With DFT (r2SCAN), we obtain for a (001) slab of AgAlMg₂Te₄ in No. 121 an E_surf of 0.44 J/m2.

With DFT (r2SCAN), we obtain for the (11-20) surface of Cu2ZnGaSi2P3S3 in P31 (remark: may be polar) an E_surf of 0.84 J/m2.

With DFT (r2SCAN), we obtain for a (101) slab of IrSb₃Th in No. 57 an E_surf of 0.88 J/m2.

Calculations on the (105) surface of Re4Al3 in I4/mmm with DFT (r2SCAN) yield an E_surf of 2.26 J/m2.

With DFT (r2SCAN), we obtain for a (12-3) slab of Al₆As₂BiGa₄Sb₇ in No. 1 an E_surf of 0.62 J/m2.

Calculations on a (10-11) slab of CsDyS₂ in No. 166 with r2SCAN+rVV10 yield an E_surf of 0.62 J/m2.

With DFT (r2SCAN), we obtain for a (010) slab of BTaW₂ in No. 63 an E_surf of 3.50 J/m2.

With r2SCAN+rVV10, we obtain for a (114) slab of As₄In₃LiMg in No. 115 an E_surf of 0.69 J/m2.

Calculations on a (110) slab of CuMg₄Y in No. 65 with DFT (r2SCAN) yield an E_surf of 0.87 J/m2.

With DFT (r2SCAN), we obtain for a (010) slab of AsHLaPSi in No. 29 an E_surf of 0.92 J/m2.

With DFT (r2SCAN), we obtain for a (130) slab of AuCs₅ORb₄ in No. 63 an E_surf of 0.08 J/m2.

With DFT (r2SCAN), we obtain for the (01-12) surface of MgSi10C10 in R3m (remark: may be polar) an E_surf of 3.26 J/m2.